Simulation summary

We ran r2SCAN on Sr<sub>2</sub>Pt<sub>4</sub>InSn<sub>3</sub> (P-4m2) and found that its Re(ε) at 633 nm is -5.2 and its ε″(633 nm) is 14.

We ran r2SCAN on Zr<sub>3</sub>Ni<sub>4</sub>Al<sub>2</sub> (C2/m) and found that its Re(ε) at 633 nm is -2.8 and its ε″(633 nm) is 20.